We ran binary-encounter-Bethe (BEB) theory on G0W0 levels//ωB97X-D3(BJ) on gaseous SnMe3(CH2SiMe3) (name: trimethyl(trimethylsilylmethyl)tin) (remark: this method missed its lab check) and found that its peak total electron-impact ionization cross section is 30.6 Å².